crystal; symmetry; system; theory; result
tetragonal Zn2GeSiN4; I-42m, No. 121; -1% strain applied along the [001] axis; HSE; calculated E_g (direct) 3.314 eV
orthorhombic SrCa2SSe2; Immm, No. 71; -3.6% (001) biaxial strain; r²SCAN+D3(BJ); calculated band gap 2.2 eV
tetragonal Ru4GeSi; P4/mmm, No. 123; -; LDA; volume per atom 15 Å^3/atom
orthorhombic In3PSb2; Pmm2, No. 25; -; GGA-PBEsol; "lowest zone-center optical phonon frequency (negative if imaginary) 32.39 cm⁻¹; mean κ_lat (T = 300 K) 7.001 W m-1 K-1; directionally averaged lattice thermal conductivity at room temperature without isotope scattering 7.021 W m-1 K-1"
arsenopyrite-type iridium dinitride; -; -0.75% strain applied along the [100] axis; HSE; calculated band gap 1.2 eV
tetragonal indium orthovanadate; I4_1/amd, No. 141; -; r²SCAN+D3(BJ)-ATM; maximum zone-centre vibrational frequency of the computational cell 932.8 cm⁻¹
Nb3Ru4Al; Cmmm; -; GGA-PBEsol; "N(E) within ~0.2 eV of E_F 0.782 states/eV per atom; G_Hill 69.04 GPa; Young's modulus (Voigt–Reuss–Hill average) 189.6 GPa; Voigt-Reuss-Hill Poisson ratio ν_VRH 0.373; speed of sound (longitudinal, polycrystalline) 5.861 km s⁻¹; isotropic aggregate V_S 2.639 km s⁻¹"
monoclinic Zn2GaAl; C2/m, No. 12; at 8 GPa; HSE; calculated band gap 0.0 eV
cubic ZrFe2Ga; Fm-3m, No. 225; -; MACE-MPA-0 (machine-learned potential); bulk modulus 135 GPa
MgYNi2Si2; P-3m1; -; PET-OMat-S (machine-learned potential); "elastic stiffness c44 54.78 GPa; Voigt-Reuss-Hill Poisson ratio ν_VRH 0.266; speed of sound (longitudinal, polycrystalline) 6.157 km s⁻¹; isotropic aggregate V_S 3.475 km s⁻¹; Debye temperature from elastic constants 458.9 K"
cubic TiPtSi; F-43m, No. 216; -; PBEsol on HSE06 bands + spin-orbit coupling; "orientation-averaged electron mobility at room temperature 238.6 cm²/(V s); hole mobility μ_h at room temperature (averaged over directions) 64.92 cm²/(V s)"
tetragonal TiVGe; P4/nmm, No. 129; -; r²SCAN; "cell parameter a 3.569 Å; c lattice constant 7.041 Å; crystal density 6.347 g cm⁻³; avg. NN distance r_NN 2.572 Å; shortest interatomic distance involving V 2.524 Å"
tetragonal ZrPd2Cu; I4/mmm, No. 139; -; r²SCAN; "N(E) within ~0.2 eV of E_F 0.384 states/eV per atom; average Fermi velocity 5.310 10⁵ m/s; directionally averaged bare plasma frequency 4.619 eV; ħω_p,ab 4.622 eV; ħω_p,c 4.611 eV; direction-averaged ρλ 13.87 10⁻¹⁶ Ω m²"
orthorhombic MoNi; Pmma, No. 51; -; GGA-PBEsol; N(E) within ~0.2 eV of E_F 0.894 states/eV per atom
AlB4N5; R3m; -; r²SCAN-L; calculated band gap 3.3 eV
Mg2ScCu; F-43m; on the lattice of Mg2ScPd; HSE; calculated band gap 0.0 eV